First-principles data

DFT (PBEsol) run on PdMnOSe (Cm) (remark: doubtful: it includes the strain energy of another functional's geometry) finished: ΔHf = -0.59 eV per atom